Calculated properties

Calculations on Al$_{2}$GaN$_{3}$ [P3m1] (+0.75% biaxial strain in the (10-10) plane) with DFT-PBEsol (remark: doubtful) yield a harmonic mean of the directional hole effective masses of 0.558 m₀. With DFT-r2SCAN, we obtain for ordered Sc$_{0.8}$In$_{0.2}$N [C2/m] (+1% biaxial strain in the (001) plane) a lattice parameter a of 10.73 angstrom, a lattice constant b of 3.251 angstrom, a c lattice constant of 7.852 angstrom, a D$_{calc}$ of 5.097 g cm⁻³, an average distance from each atom to its closest neighbor of 2.235 angstrom and a minimum first-shell distance around In of 2.310 angstrom. With MACE-MPA-0 (machine-learned potential), we obtain for zinc metasilicate (ZnSiO$_{3}$) [Imm2] (started as Cm) a relative energy E$_{rel}$ (reference: Imm2 structure) of 0.00 meV per atom. With DFT-PBE, we obtain for Al$_{3}$Zr$_{3}$Y$_{2}$ [Amm2] (-2% biaxial strain in the (010) plane) a maximum first-shell bond length around aluminum of 3.352 angstrom and an out-of-plane strain ε$_{⊥}$ for the (010) orientation of 2.639 %. With vdW-DF-cx, we obtain for AuCu3-type In$_{3}$Sc a bulk elastic modulus of 62 GPa. With DFT-PBE, we obtain for CsTiTeSe [Pmm2] (remark: doubtful: it includes the strain energy of another functional's geometry) a heat of formation of -0.76 eV per atom. With EAM (force field), we obtain for Cu$_{2}$AgNi [R3m] (-2% uniaxial strain along [0001]) a V/N of 13.3 Å³ per atom. Calculations on GeZr$_{3}$O$_{8}$ [P-4m2] with MACE-MPA-0 (machine-learned potential) (remark: without LO-TO splitting) yield an ω$_{max}$(Γ) of 647 cm-1. Calculations on MnPt [P4/mmm] (+0.5% biaxial strain in the (110) plane) with DFT-PBEsol (remark: not the ground state) yield a magnetization M of 2.12 μB/atom. Calculations on ordered PbHf$_{0.5}$Ti$_{0.5}$O$_{3}$ [Amm2] with DFT-PBE yield a calculated E$_{g}$^dir of 2.299 eV. Calculations on V$_{2}$ZrN$_{3}$ [I4/mmm] with MACE-MPA-0 (machine-learned potential) (remark: doubtful: the cell is unstable against strain in DFT) yield a bulk elastic modulus of 212 GPa. With PBE+D3(BJ), we obtain for ordered WS$_{1.75}$Se$_{0.25}$ [Pm] (+0.5% uniaxial strain along [010]) a V/N of 17.8 Å³ per atom. With DFT-PBE, we obtain for CdZn3Te4 [P3m1] a V/N of 31.2 Å³ per atom. Calculations on Ni$_{3}$Lu$_{2}$Si$_{5}$ [Ibam] with DFT-PBE yield a maximum first-shell bond length around silicon of 2.547 angstrom. With PBE+D3(BJ), we obtain for LiBeBi [P4/nmm] (remark: without LO-TO splitting) an ω$_{max}$(Γ) of 473 cm-1. With PBEsol+D3(BJ), we obtain for ordered InGa$_{0.5}$Al$_{0.5}$O$_{3}$ [P-6m2] (-1.6% uniaxial strain along [0001]) (remark: doubtful) a harmonic mean of the directional hole effective masses of 1.727 m₀. With DFT-PBE, we obtain for Ga$_{2}$La [P6/mmm] a density of states within about 0.2 eV of the Fermi energy of 0.554 states/eV per atom and a Fermi-surface average of v$_{F}$ of 4.656 10⁵ m/s. Calculations on ordered Si$_{0.5}$Ge$_{0.5}$ [C2/c] (at 2 GPa) with GW (G₀W₀@PBEsol) yield a calculated band gap of 0.89 eV. Experiment gives Si0.5Ge0.5 (alloy, amorphous) an optical gap of 1.45 eV (film, hydrogenated a-Si,Ge:H, about 50 at.% Ge, glow discharge, Tauc plot). With revPBE+D3(BJ), we obtain for ordered AlP$_{0.5}$As$_{0.5}$ [R3m] a V/N of 20.9 Å³ per atom. With DFT (LDA), we obtain for VCaSrO$_{4}$ [I4mm] a magnetization M of 0.11 μB/atom. Calculations on VSnO4 [Cmmm] with revTPSS yield a calculated band gap of 0.35 eV. With PBE+D3(BJ), we obtain for MgSn3O4 [P4mm] (on the lattice of CdSn3O4) a harmonic mean of the directional hole effective masses of 1.081 m₀. With DFT-PBEsol, we obtain for CuCaP [P6$_{3}$/mmc] (-0.75% biaxial strain in the (0001) plane) (remark: doubtful) a density of states within about 0.2 eV of the Fermi energy of 0.131 states/eV per atom. With SevenNet-0 (machine-learned potential), we obtain for TiGd$_{3}$C [Pm-3m] a Voigt–Reuss–Hill shear modulus of 30.73 GPa, a Young's modulus (Voigt–Reuss–Hill average) of 79.22 GPa, an elastic stiffness constant C$_{11}$ of 124.0 GPa, an elastic stiffness constant C$_{12}$ of 31.84 GPa, an elastic stiffness constant C$_{44}$ of 23.32 GPa and a Poisson's ratio (Hill) of 0.289.